Calculated properties

crystal	case	method	remark	electronic reaction energy ΔE$_{r}$ [eV]	ΔG at 200 °C with each gas at 1 bar [eV]	ΔG at 300 °C with each gas at 1 bar [eV]	ΔG at 400 °C with each gas at 1 bar [eV]
reaction Mo(PhMe)2(g) + 3 (CH3)3CNH2(g) → Mo(s) + 3 CH3C(CH2)CH3(g) + 3 CH3CN(g) + 4 C2H4(g)	-	optB88-vdW//rev-vdW-DF2	this method missed its lab check, putting depositions too far uphill	6.11	0.26	-0.83	-1.90
the reaction Ru(acac)2(CO)2(g) + 2 CH3OH(g) → Ru(s) + 9/2 C2H4(g) + 3 CO2(g) + 2 HCHO(g)	acac: acetylacetonate	RPBE//rev-vdW-DF2	this method missed its lab check, putting depositions too far uphill	2.67	-2.52	-3.48	-4.43
the reaction Rh(C2H4)2Cp(g) + 18 H2O(g) → Rh(s) + 9 CO2(g) + 49/2 H2(g)	-	r2SCAN+rVV10//rev-vdW-DF2	this method missed its lab check, putting depositions too far uphill	9.41	-2.11	-3.62	-5.20